Calculated properties

CoCl3 (space group R-3), sheet, 3 layers; HSE06 hybrid DFT; electron affinity 4.87 eV